Computed values

Within HSE06, wurtzite-structure AlN containing 25 at.% strontium and 25 at.% germanium relative to total cations (no applied stress, one SQS realization with cell contents Al24Sr12Ge12N48, uniformly poled (one domain)) (remark: not checked against measurements) is found to have an e33 of 0.65 C/m2, an e31 of -0.35 C/m2, an e15 of -0.23 C/m2 and a thin-film piezoelectric stress constant e31,f (clamped) of -0.57 C/m2.
A Ti–vacancy defect pair (Ti(Hf)–v(O)) in zircon-type HfSiO4 (charge +2, atom: Ti with 7 O at 1.86 to 2.33 Å, part of the defect) was studied in HSE06 ΔSCF on r2SCAN geometries (remark: such values missed their lab check, which had only other elements), where its ΔEB(Ti 2p) relative to Ti_Hf (q = 0) equals 0.59 eV.
Within LAK on r2SCAN geometries, an O atom (bonded to 4 Zn; 3.23 Å from the defect) at an O vacancy (charge 0; the missing O was bonded to 4 Zn; nearest metals Zn at 1.5 Å, Zn at 1.7 Å, Zn at 2.4 Å, Zn at 2.9 Å and Zn at 3.0 Å) in a-Ga-Zn-O (cation ratio Ga:Zn = 1:5) (remark: such values missed their lab check; a learned potential made the glass; includes a lasting rearrangement of the glass) is found to have a ¹⁷O NMR quadrupolar coupling parameter C_Q of -1.84 MHz.
Within r2SCAN+rVV10, Sn[N(CH3)2]4 on the clean Al(111) surface (molecularly adsorbed at 0.91 per nm²) (remark: partly dissociated, with a bond stretched by over 18%; at best metastable, as a reacted form is lower in r2SCAN+rVV10) is found to have a shortest adsorbate–surface Sn–Al distance of 2.99 Å, a shortest adsorbate–surface N–Al distance of 1.94 Å, a maximum change in Sn–N bond length upon adsorption of 0.500 Å and a maximum change in C–N bond length upon adsorption of 0.016 Å.
Within rev-vdW-DF2, the band of the antisymmetric Si-C stretch of CH3 bonded to Si (mixed with the rock of CH3 bonded to Si; one mode per cell) at the reacting site before the step O-SiMe3* + ZnEt2 → O-ZnEt* + SiMe3Et (earlier: SiMe3(NMe2) binds at O-H and loses NMe2 as HNMe2) on Q³ α-cristobalite SiO2(101) surface (4.9 SiOH nm⁻²) (1.6 nm² per periodic cell) (remark: not checked against measurements; less sure, as it couples to atoms that were held) is found to have an out-of-plane IR intensity per cell of 0.1 km/mol.
A Ga atom (bonded to 4 O; 3.39 Å from the defect) at an O vacancy (charge +2; the missing O was bonded to 2 Ga and 1 Zn; nearest metals Ga at 1.9 Å, Ga at 2.1 Å, Zn at 2.5 Å, Ga at 3.4 Å and Ga at 3.5 Å) in a-Ga-Zn-O (cation ratio Ga:Zn = 2:1) was studied in r2SCAN (remark: such values missed their lab check; a learned potential made the glass), where its gallium-71 quadrupolar coupling C_Q equals 25.3 MHz and its asymmetry parameter of the nuclear quadrupole interaction equals 0.79.
A S–vacancy defect pair (S(Si)–v(Si)) in 4H-SiC (at the energy minimum of the migration path) was studied in r2SCAN (remark: a rival form or path lies close; not checked against measurements), where its trace of the relaxation volume tensor for q = +1, EF at the VBM equals -8.7 Å³ and its relaxation volume for q = +1, EF at the CBM equals -8.4 Å³.
Within rev-vdW-DF2, N2 adsorbed on Si-terminated NbSi2(10-12) precovered with 5.9 N per nm² (1.53 nm² cell) (remark: this method missed its lab check on clean surfaces; the surface itself rearranges; the layer rearranges into a lower form than its reference) is found to have an adsorbate binding energy (negative = attractive) of -0.22 eV and a coverage-induced change in adsorption energy from the clean surface (positive if weaker) of 0.23 eV.
Within DD-r2SCAN, Fe on Zn's site in ZnTe [F-43m] (net spin 4 μB at charge 0 and 3 μB at charge -1) (remark: such values missed their lab check) is found to have a reorganisation energy λ for q = 0, starting at the q = -1 equilibrium geometry of 0.14 eV, a SHR in charge state 0, from the geometry of charge state -1 of 8.2, an effective phonon energy at charge 0, 0/-1 configuration coordinate of 15 meV, a reorganisation energy λ for q = -1, starting at the q = 0 equilibrium geometry of 0.14 eV, a SHR in charge state -1, from the geometry of charge state 0 of 8.1 and an effective phonon energy at charge -1, 0/-1 configuration coordinate of 16 meV.
Within r2SCAN, a near-interface Si vacancy at nitrided SiO2 on the polar faces of 4H-SiC (3.2 Å into the 4H-SiC from interface 1, the Si face, (0001), of 4H-SiC against nitrided SiO2, at a site bonded to 4 C) (remark: one site in one model; the same calculation in HSE06 missed its lab check) is found to have an ε(-2/-3) − E_VBM, 4H-SiC of 2.41 eV.
P diffusion into the Si/Ti-terminated Ti5Si3(0001) surface (2.1 P nm⁻², initial state: lowest-energy site ≤ 2.15 Å deep, final state: lowest-energy site 2.15–4.3 Å deep) was studied in rev-vdW-DF2 (remark: not checked against measurements), where its overall activation barrier Ea (not ZPE-corrected) equals 3.42 eV, its shift in activation energy due to zero-point vibrations equals -0.03 eV and its preexponential factor A at 300 °C equals 7.9e+12 s⁻¹.
the reaction AlH(CH3)2* → AlH(CH3)* + CH3* on Al-terminated γ-TiAl(110) precovered with 7.3 I per nm² (slab cell with a surface area of 1.37 nm²) was studied in rev-vdW-DF2 (remark: this method missed its lab check on clean surfaces' barriers; the surface itself rearranges; the layer rearranges into a lower form than its reference; an adsorbed state may be short-lived; the layer has a lower arrangement that the search missed; the barrier may be too high, as the path starts above the reactants' lowest state; counts from the reactant's rearranged layer; the top may be too high, as its layer is in a higher form than the reactant's; the search may have missed a lower arrangement of the layer; may include a further rebuilding of the surface; no saddle was found on the path), where its energy of the highest point on the proposed path relative to the adsorbed reactant equals 1.25 eV.
Within G0W0@ωB97X-D3(BJ)//ωB97X-D3(BJ), gaseous Ti(NMe2) (name: (dimethylamido)titanium) (remark: not checked against measurements; a ground state's spin is unsure) is found to have a vertical ionization energy from occupied level 13 (counted from the HOMO, degenerate levels as one) of 26.7 eV.
Within HSE06, an O vacancy near the interface of HfO2 on Ge(001) (0.2 Å into the amorphous HfO2 from interface 2, the lower (001) face of Ge against HfO2, at a site bonded to 2 Ge + 1 Hf) (remark: one site in one model; one charge is only metastable; includes a wider rearrangement of the stack; the carrier is trapped on other atoms nearby; this method missed its lab check; includes rebonding) is found to have a ΔQ between the relaxed geometries of charge states +1 and 0 of 39.1 amu^½ Å.
a Bi monomer on Os(0001) was studied in RPBE (remark: the same calculation in r2SCAN+rVV10 missed its lab check on barriers), where its activation energy for adatom hopping along the easiest direction equals 0.135 eV.
Within DD-RSH-CAM, interstitial Mo in cristobalite-like GeSe2 [I-42d] (remark: a lower state may be missing; a further charge may be stable; this method missed its lab check) is found to have a highest stable charge q of 3 e and a minimum stable charge state of -3 e.